Calculated properties

With HSE06, we obtain for a P_S center (site 2 of 4) in Ag₂CdSnS₄ (space group Pm) (1/16 substitution) a calculated maximum gap around the Fermi energy of 0.819 eV and a calculated electronic gap between occupied and empty levels of 0.000 eV.

Calculations on the (112̄0) facet of Sc₄IrCoNi₂ (space group R3̄m) (t_film = 6.6 Å) with PBEsol yield a D(E) averaged from about 0.2 eV below to about 0.2 eV above EF of 0.737 states/eV per atom.

With r2SCAN, we obtain for the (11-20) surface of CdZn3S4 (space group R3m) (5.8 Å film) an E_vac − E_VBM of 6.32 eV.

Calculations on Ca₃La₆BC₂Sn₃ (space group C2/m) with MS-B86bl (remark: doubtful: it includes the strain energy of another functional's geometry) yield a ΔHf of -0.42 eV/atom.

With PBEsol, we obtain for the (100) facet of ScFeC₂ (space group P4/nmm) (t_film = 6.6 Å) a surface energy of 2.40 J m-2.

With MACE-MPA-0 (machine-learned potential), we obtain for an Al_As⁰ center (site 1 of 6) in In₂Al₅As₆Sb (space group Cm) (42 atoms per supercell, pure elements as reference) a formation energy of 2.39 eV.

With HSE06, we obtain for a H_Ge center (site 2 of 5) in Si₆CGe₅ (space group Pm) (1/20 substitution) a D(E) averaged from about 0.4 eV below to about 0.4 eV above EF of 0.103 states/eV per atom.

Calculations on In3Al3N2As4 (space group P3m1) with HSE06 yield a D(E) averaged from about 0.4 eV below to about 0.4 eV above EF of 0.042 states/eV per atom.